Al(CH3)2Cl adsorbed on Al/Ni-terminated NiAl(110) precovered with 2.4 dmap per nm², 1.64 nm² cell, dmap: 1-dimethylamino-2-propoxide / rev-vdW-DF2 (remark: the layer has a lower arrangement that the search missed) / minimum bond length from adsorbed-species aluminum to surface nickel: 2.48 Å / nearest-neighbor distance from adsorbate Al to surface Al: 3.08 Å / minimum bond length from adsorbed-species chlorine to surface aluminum: 2.42 Å / d_max(Al-C) within the adsorbate: 2.02 Å / intra-adsorbate Al–Cl bond length: 2.39 Å